Simulation summary

When LuCu2Si2 (space group I4/mmm) is calculated with PBE+SOC, the average DOS within approximately ±0.2 eV of the Fermi level is 0.200 states/eV per atom.
When body-centered cubic sodium is calculated with r2SCAN, the average DOS within approximately ±0.2 eV of the Fermi level is 0.442 states/eV per atom, the mean carrier speed at the Fermi energy is 11.21 10⁵ m/s, the polarization-averaged intraband plasma energy is 6.116 eV and the orientation-averaged ρλ product is 14.29 10⁻¹⁶ Ω m². In the lab, Na (Im-3m) shows a plasma energy of 5.91 eV (from optical plasma edge, core polarisation neglected).